DFT results

When C on O's site next to interstitial H in alpha-Al2O3 (R-3c) (charge 0, spin 1/2, about C1 symmetry, nucleus: Al with 5 O at 1.83 to 2.04 Å and 1 C at 2.08 Å, 2.08 Å from the atom with the most spin) is calculated with HSE06, the aluminum-27 nuclear quadrupole coupling eQV_zz/h is -4.65 MHz, the η<sub>Q</sub> is 0.57, the Voronoi spin population of the atom is 0.054 electrons, the s contribution to the site's PAW-sphere spin magnetisation is 0.009 electrons, the net p-electron spin within the atom's projector augmented-wave sphere is 0.020 electrons and the d contribution to the site's PAW-sphere spin magnetisation is 0.012 electrons. We ran HSE06 on C on N's site next to a vacancy of N in wurtzite AlN (P63mc) (charge -1, spin 1/2, about Cs symmetry, nucleus: Al with 4 N at 1.87 to 1.89 Å, 5.95 Å from the atom with the most spin) and found that its aluminum-27 nuclear quadrupole coupling eQV_zz/h is 1.13 MHz, its η<sub>Q</sub> is 0.24, its Voronoi spin population of the atom is 0.009 electrons, its s contribution to the site's PAW-sphere spin magnetisation is 0.002 electrons, its net p-electron spin within the atom's projector augmented-wave sphere is 0.004 electrons and its d contribution to the site's PAW-sphere spin magnetisation is 0.001 electrons. When the Al<sub>Zr</sub> defect in Hf1 O4 Zr1 (Pc, no. 7) (polar orthorhombic phase, Hf and Zr in alternate (001) planes, charge +1, spin 1, about C1 symmetry, nucleus: Al with 6 O at 1.90 to 2.03 Å, part of the defect, 1.95 Å from the atom with the most spin) is calculated with DD-PBE0 on HSE06 geometries (remark: a lower, rearranged state exists), the aluminum-27 nuclear quadrupole coupling eQV_zz/h is 6.25 MHz and the Voronoi spin population of the atom is -0.015 electrons. When Al on Si's site next to In on Si's site in diamond cubic Si (Fd-3m) (charge -1, spin 1/2, about C3v symmetry, nucleus: Al with 3 Si at 2.39 to 2.40 Å and 1 In at 2.71 Å, part of the defect and with the most spin) is calculated with DD-PBE0 on HSE06 geometries, the aluminum-27 nuclear quadrupole coupling eQV_zz/h is 12.5 MHz and the Voronoi spin population of the atom is 0.261 electrons. When Al on Si's site next to interstitial H in alpha-quartz SiO2 (P3221) (charge +1, spin 1/2, about C1 symmetry, nucleus: Al with 4 O at 1.66 to 1.83 Å, part of the defect, 1.76 Å from the atom with the most spin) is calculated with HSE06 (remark: HSE06, which gave the structure, may spread the hole too far), the aluminum-27 nuclear quadrupole coupling eQV_zz/h is -15.2 MHz, the η<sub>Q</sub> is 0.32, the Voronoi spin population of the atom is -0.013 electrons, the s contribution to the site's PAW-sphere spin magnetisation is -0.004 electrons, the net p-electron spin within the atom's projector augmented-wave sphere is -0.008 electrons and the d contribution to the site's PAW-sphere spin magnetisation is -0.002 electrons.